Calculated properties

Q: What does hybrid DFT (HSE06) give for Ga2B3N5 (Cm, no. 8)?
A: The volume is 8 Å³ per atom.

Q: What does HSE06+D3 give for Mo3S4Se2 (Cm, no. 8) (+3% biaxial strain in the (001) plane)?
A: The calculated band gap is 1.4 eV.